## Si_Ru in a-Ru70Ta30, unweighted average over sites
r²SCAN results
remark: not checked against measurements; a learned potential made the glass; sites were chosen for an easy hop of the host's atom
binding energy of the solute–V_Ru pair at neighbouring sites (positive = bound): 0.12 eV
hopping barrier to a neighbouring vacant Ru site: 0.36 eV

## Cu_Ru in a-Ru50Ti50, unweighted average over sites
r²SCAN results
remark: not checked against measurements; a learned potential made the glass; sites were chosen for an easy hop of the host's atom
binding energy of the solute–V_Ru pair at neighbouring sites (positive = bound): -0.17 eV
hopping barrier to a neighbouring vacant Ru site: 0.47 eV

## Ir on Ru's site in amorphous Ru70Ta30, mean over sites
PBEsol on r2SCAN geometries results
remark: not checked against measurements; a learned potential made the glass; sites were chosen for an easy hop of the host's atom
binding energy of the solute–V_Ru pair at neighbouring sites (positive = bound): 0.03 eV
hopping barrier to a neighbouring vacant Ru site: 0.42 eV

## Ir_Ru in a-Ru37Ta37N26, unweighted average over sites
r²SCAN results
remark: not checked against measurements; a learned potential made the glass; only 1 site gave a value; sites were chosen for an easy hop of the host's atom
binding energy of the solute–V_Ru pair at neighbouring sites (positive = bound): 0.05 eV
vacancy-hop activation energy relative to Ru self-diffusion (migration barrier difference minus binding energy): 0.03 eV